r2SCAN+D3(BJ) run on In3Ga3Se5Te [Cm], sheet, 2 layers (remark: doubtful) finished: valence band maximum below the vacuum level = 5.46 eV
DFT-LDA run on potassium aluminum tetrafluoride [I-4m2, #119], (100)-oriented surface, 18.3 Å film finished: valence band maximum below the vacuum level = 9.20 eV